First-principles data

Formula, Symmetry, System, experimental value, Functional, Remark, Result
BCoFe₂Mg, P4/mmm, -, -, PBEsol, doubtful: the cell is unstable against strain in DFT, bulk modulus K 176 GPa
AlCaPt₂Sn, P4/nmm, -, -, HSE06, doubtful: it includes the strain energy of another functional's geometry, enthalpy of formation -0.96 eV per atom
ordered Sn₀.₂₅Si₀.₇₅O₂, P2/m, -, -, HSE06@PBE, -, computed energy band gap 5.10 eV
Cd2Zn6S5Te3, P3m1, -, -, Stillinger-Weber (force field), -, minimum optical phonon frequency ω_min at the Γ point (imaginary modes negative) 27.40 cm-1
PtCu3, P4/nmm, +1.2% biaxial strain in the (001) plane, "unstrained PtCu3 (disordered fcc (A1), Fm-3m): band gap 0 eV (metallic, no gap)", r²SCAN, -, computed energy band gap 0.00 eV
HgPd₂Sc₃, P4/mmm, -, -, PBEsol, -, second-order elastic constant C33 141.2 GPa; second-order elastic constant C44 53.18 GPa; polycrystalline Poisson's ratio ν (Hill average) 0.339; polycrystalline longitudinal elastic wave velocity vl 4.414 km s⁻¹; vt (polycrystal) 2.181 km s⁻¹; Debye characteristic temperature from elastic data 275.3 K
Pb₅S₅SnTe, P3m1, "-1.5% (0001) biaxial strain, out-of-plane dimension fixed", -, LDA, -, electronic DOS in a window of about ±0.4 eV centered on the Fermi energy 0.076 states/eV per atom
AlGaSSeTe, Pc, shear strain of +2.25% between the [100] and [010] directions, -, r²SCAN, -, harmonic mean of the directional hole effective masses 0.565 m0; E_strain 1.178 meV/atom; shear stress 0.583 GPa